First-principles data

MACE-MPA-0 (machine-learned potential) run on CoPd2Cu4 [#160] finished: E_f = 0.0 eV per atom
r2SCAN meta-GGA run on C1b MnPtSn finished: E_f = -0.6 eV per atom
HSE06 hybrid DFT run on TiGeO4 [#119] finished: E_f = -2.4 eV per atom
r²SCAN+rVV10 run on ZnP2 [R3m] finished: E_f = 0.2 eV per atom [experiment: ZnP2 (tetragonal, P41212): formation enthalpy -101.7 kJ/mol (298 K)]
DFT-LDA run on K3Ba6SbP2O3 [#12] (remark: doubtful: it includes the strain energy of another functional's geometry) finished: E_f = -1.7 eV per atom
r²SCAN+D3(BJ)-ATM run on C8H10S4 [P21] finished: E_f = -0.1 eV per atom
DFT-LDA run on VPtPdCu [#216] (remark: doubtful: it includes the strain energy of another functional's geometry) finished: E_f = -0.2 eV per atom
revTPSS run on Ga5P2AsSb2 [I-4m2] finished: E_f = -0.2 eV per atom